MgSiSe₃ in R3̄
functional: r²SCAN
atomic volume: 21.3 Å^3/atom

CdGeN₂ (cadmium germanium nitride) in I4̄2d, (001) plane strained biaxially by +0.8%
functional: DD-r²SCANH
calculated E_gap: 2.09 eV